C1 Ge4 Si3 Sn2 [Cm] was studied in optB88-vdW, where its formation energy equals 0.25 eV atom⁻¹.
Fe2 S1 Se1 [P4mm] was studied in MACE-MPA-0 (machine-learned potential) (remark: doubtful: it includes the strain energy of another functional's geometry), where its formation energy equals -0.40 eV atom⁻¹.